tetragonal Nb2W2Mo (I4/mmm), substitutional Hf on the Nb site, 10% Hf doping by DFT-r2SCAN -> mean density of states in a window of roughly ±0.4 eV centred on E_F 0.557 states/eV per atom
ScNi2Si2 (I4/mmm), neutral Ni-on-Si antisite, 25-atom cell by DFT-PBE (remark: doubtful: the average over energy may be far from the value at the Fermi level itself, and can even change the other way) -> mean density of states in a window of roughly ±0.4 eV centred on E_F 0.681 states/eV per atom
trigonal TiTaNbC3 (P3m1), substitutional Zr on the Nb site, 1 out of 4 by DFT-PBE -> mean density of states in a window of roughly ±0.4 eV centred on E_F 0.318 states/eV per atom
CdSn3O4, Ag substituting for Sn (site 2 of 2) in a sheet, 16.7% Ag by PBE+D3 -> mean density of states in a window of roughly ±0.4 eV centred on E_F 0.275 states/eV per atom
Heusler Ni2ZnGe by DFT (LDA) -> mean density of states in a window of roughly ±0.4 eV centred on E_F 0.519 states/eV per atom
GaAlNAs (P3m1), neutral Al-on-Ga antisite, 36-atom cell by DFT-PBEsol (remark: doubtful) -> mean density of states in a window of roughly ±0.4 eV centred on E_F 0.147 states/eV per atom
monoclinic Sc3B5As8 (Pm) by DFT-PBEsol -> mean density of states in a window of roughly ±0.4 eV centred on E_F 0.272 states/eV per atom
monoclinic Nb2AlN3 (C2/m), substitutional O on the N site (next to 3 Al and 3 Nb), 1 out of 18 by DFT-r2SCAN -> mean density of states in a window of roughly ±0.4 eV centred on E_F 0.303 states/eV per atom
orthorhombic AuAg9InBi (Amm2) by WC -> mean density of states in a window of roughly ±0.4 eV centred on E_F 0.291 states/eV per atom
trigonal Hf2TaC3 (P-3m1), neutral vacant C site (next to 3 Hf and 3 Ta), simulation box of 24 atoms by DFT-PBEsol -> mean density of states in a window of roughly ±0.4 eV centred on E_F 0.243 states/eV per atom
monoclinic SnPb3Ge4Si4 (Cm) by DFT-r2SCAN -> mean density of states in a window of roughly ±0.4 eV centred on E_F 0.066 states/eV per atom, energy relative to the composition-weighted average of SnGeSi and PbGeSi in their Cm forms 10.68 meV/atom
orthorhombic V2TaMoSi4 (Pmm2), substitutional Zr on the vanadium site (next to 6 Si, 4 Ta and 2 V), 12.5% Zr doping by DFT-PBEsol -> mean density of states in a window of roughly ±0.4 eV centred on E_F 0.619 states/eV per atom
monoclinic In2Ga2AsPSb2 (Cm) by DFT-PBEsol -> mean density of states in a window of roughly ±0.4 eV centred on E_F 0.095 states/eV per atom, highest Γ-point phonon frequency of the simulation cell 307.5 cm-1, energy relative to the composition-weighted average of InGaAsSb and InGaPSb in their Cm forms 8.173 meV/atom
CoRhAg2Cu4 (P4/nmm) by DFT-PBEsol -> mean density of states in a window of roughly ±0.4 eV centred on E_F 0.858 states/eV per atom, spin polarisation in the vicinity of the Fermi level -47.70 %, highest spin magnetic moment among all atomic sites 1.601 Bohr magnetons
cubic RuRh3 (Pm-3m) by DFT-PBE -> mean density of states in a window of roughly ±0.4 eV centred on E_F 1.297 states/eV per atom, Voigt–Reuss–Hill shear modulus 170.3 GPa, VRH-averaged elastic modulus E 423.3 GPa, alloy formation energy referenced to the Fm-3m phases of ruthenium and rhodium 4.627 meV/atom, ν_VRH 0.243, longitudinal wave velocity of the polycrystalline aggregate 6.452 km/s
hexagonal ThHg2(11-20) surface (P63/mmc), t_film = 9.7 Å by DFT-r2SCAN -> mean density of states in a window of roughly ±0.4 eV centred on E_F 0.899 states/eV per atom
HfSn3Te8, 2D slab by DFT (LDA) -> mean density of states in a window of roughly ±0.4 eV centred on E_F 0.500 states/eV per atom
trigonal Co2Cu (P-3m1), substitutional Zn on the Co site, 1 out of 18 by DFT-PBEsol -> mean density of states in a window of roughly ±0.4 eV centred on E_F 0.845 states/eV per atom, spin polarisation in the vicinity of the Fermi level -57.49 %, net μ_spin per cell 26.76 Bohr magnetons, highest spin magnetic moment among all atomic sites 1.641 Bohr magnetons
orthorhombic nickel trialuminide (Cmmm), neutral vacant Al site (next to 8 Al and 4 Ni), simulation box of 48 atoms by DFT-PBE -> mean density of states in a window of roughly ±0.4 eV centred on E_F 0.404 states/eV per atom
rhombohedral Nb2CS2 (R-3m), substitutional Ta on the Nb site, 12.5% Ta doping by PBE+D3(BJ) -> mean density of states in a window of roughly ±0.4 eV centred on E_F 0.285 states/eV per atom
trigonal ZrSeTe (P-3m1), substitutional As on the Se site, 1 out of 8 by DFT (LDA) -> mean density of states in a window of roughly ±0.4 eV centred on E_F 0.281 states/eV per atom
cubic Hf3ZrN4 (Pm-3m), substitutional O on the N site (next to 6 Hf), 1 out of 16 by DFT-r2SCAN -> mean density of states in a window of roughly ±0.4 eV centred on E_F 0.287 states/eV per atom
tetragonal SnCuO2 (P4mm), substitutional Cd on the Cu site, 1 out of 8 by PBE+D3(BJ) (remark: doubtful) -> mean density of states in a window of roughly ±0.4 eV centred on E_F 0.334 states/eV per atom
TiPtSe4 (P-3m1) by PBE+D3(BJ) -> mean density of states in a window of roughly ±0.4 eV centred on E_F 0.310 states/eV per atom